Calculated properties

Task: estimate the BEEF-vdW result for LiN3 (space group C2/m) (remark: from a calculation that gave no moduli).
Answer: C11 54.6 GPa, C12 19.5 GPa, C13 8.1 GPa, C33 142 GPa, C44 0.1 GPa and C66 12.8 GPa

Task: estimate the r2SCAN+rVV10 result for cubic Laves phase Cr2Zr (remark: in the listed cell's axes, as a mean over any domains of the calculated I4_1/amd structure).
Answer: C11 152 GPa, C12 34.1 GPa, C13 34.1 GPa, C33 152 GPa, C44 60.0 GPa and C66 60.0 GPa

Q: What does B3LYP give for A15 Nb3Sn (space group Pm-3n) (remark: from a calculation that gave no moduli)?
A: The C11 is 172 GPa, the C12 is 157 GPa, the C13 is 157 GPa, the C33 is 172 GPa, the C44 is -2.1 GPa and the C66 is -2.1 GPa.
Measurements on Nb3Sn (Pm-3n) find a C11 of 253.8 GPa (single crystal, 300 K, 24.5 at.% Sn, ultrasonic), a C12 of 112.4 GPa (single crystal, 300 K, 24.5 at.% Sn, ultrasonic) and a C44 of 39.6 GPa (single crystal, 300 K, 24.5 at.% Sn, ultrasonic).

Q: What does PBE0 give for β-NaBH4 (space group P42/nmc) (remark: in the model cell's axes, which needn't be the real crystal's)?
A: The C11 is 38.8 GPa, the C12 is 6.4 GPa, the C13 is 12.4 GPa, the C33 is 42.6 GPa, the C44 is 9.6 GPa and the C66 is 6.3 GPa.